Calculated properties

Co4P4SeS3 (R3) by DFT-PBEsol -> hole effective mass (harmonic mean over directions) 0.450 m₀, arithmetic mean of the Voigt and Reuss shear moduli 132.9 GPa, E$_{VRH}$ 317.1 GPa, highest Gamma-point phonon wavenumber of the calculated cell 454.9 cm-1, mixing energy relative to CoPS and CoPSe in the P213 structure 12.22 meV atom⁻¹, Voigt-Reuss-Hill Poisson ratio ν$_{VRH}$ 0.193
tetragonal Sr$_{2}$AlBiO$_{6}$ (I4/m) by TASK (remark: doubtful) -> hole effective mass (harmonic mean over directions) 1.272 m₀
tetragonal BaMgBiF (P4/nmm) by WC -> hole effective mass (harmonic mean over directions) 0.317 m₀
tetragonal RbCsTe (P4/nmm) by TASK -> hole effective mass (harmonic mean over directions) 2.195 m₀